Computed values

* ω-Zr: DFT (r2SCAN) F adsorption energy (r2SCAN) -2.936 eV
* Hg15Cd16MoO16Se16 (space group P1): hybrid DFT (HSE06) calculated bandgap energy 0.00 eV
* rhombohedral Sb2Se3 (space group R-3m): hybrid DFT (HSE06) calculated bandgap energy 0.32 eV; vs measured: Sb2Se3 (phase not stated): band gap = 1.2 eV (direct, approximate)
* alpha-Zr₂N₂S: r2SCAN+rVV10 ΔE_f -2.03 eV atom⁻¹
* GdCuSb2 (space group P4/nmm): r2SCAN+rVV10 area fraction of {001} facets in the Wulff shape 6.2 %
* CoNi₂Bi₂S₂ (space group C2/m, #12): DFT (r2SCAN) crystallographic density D_x 8.54 g/cm³, cohesive energy (E_coh) 3.76 eV atom⁻¹, density of states at the Fermi level 0.29 per eV per atom
* La₄Ti₅Si₄O₂₂ (space group C2/m, #12): hybrid DFT (HSE06) calculated smallest direct gap 0.60 eV
* (100) NaAu₂Al₂ surface (space group P4/nmm, #129): DFT (r2SCAN) (remark: perhaps lowered by a distortion) surface energy 0.80 J m-2
* Ta₄GaSi (space group P4/mcc, #124): DFT (r2SCAN) crystallographic density D_x 13.88 g/cm³, energy relative to competing phases 10 meV per atom, cohesive energy (E_coh) 7.02 eV atom⁻¹, density of states at the Fermi level 0.54 per eV per atom
* Sc3Pd4 (space group R-3), neutral Pd vacancy: DFT (r2SCAN) M_tot(with vacancy) − M_tot(pristine) 0.00 μB
* Hf₂V₂C₃ (space group R3̄m, #166): DFT (r2SCAN) ΔE_f -0.74 eV atom⁻¹
* Mn5Ga3 (space group P4/mmm): DFT (r2SCAN) modulus of elasticity in shear 58 GPa, tensile modulus 138 GPa